Simulation summary

1. IrSiTa [F-43m, No. 216], -2.25% biaxial strain in the (001) plane: PET-MAD-S 1.6 (machine-learned potential) Tr(κ_L)/3 at 300 K 53.13 W m⁻¹ K⁻¹, κ_lat ⊥ c at 300 K 51.73 W m⁻¹ K⁻¹, lattice thermal conductivity parallel to c (300 K) 55.94 W m⁻¹ K⁻¹, directionally averaged lattice thermal conductivity at 300 K without isotope scattering 53.77 W m⁻¹ K⁻¹
2. TeV3 [Pm-3m, No. 221]: optB88-vdW density of electronic states g(E) within roughly 0.2 eV on either side of the Fermi level 0.952 states/eV per atom, Fermi velocity averaged over the Fermi surface 2.770 10⁵ m/s
3. AlAs3BIn [Cm, No. 8]: PBEsol polycrystalline transverse sound velocity 2.986 km s⁻¹, θ_D from the mean sound velocity 359.2 K
4. Ni2RuY3 [P4/mmm, No. 123]: optB88-vdW density of electronic states g(E) within roughly 0.2 eV on either side of the Fermi level 0.546 states/eV per atom
5. N2PbTiZr [Cmcm, No. 63], on the lattice of ZrTiPbO2: PBEsol density of electronic states g(E) within roughly 0.2 eV on either side of the Fermi level 0.411 states/eV per atom
6. Mg3Se4Sn [I-42m, No. 121]: HISS theoretical minimum direct energy gap 2.468 eV
7. Ga2LaSr [Amm2, No. 38]: PBEsol density ρ 5.392 g/cm3, mean NN distance 2.931 Å, a 4.286 Å, cell parameter along the b axis 4.538 Å, c 11.59 Å, mean La-site bond distance (CN = 6) 3.224 Å
8. CdS2Sn [P4/mmm, No. 123]: rVV10 average volume per atom 23.2 Å^3/atom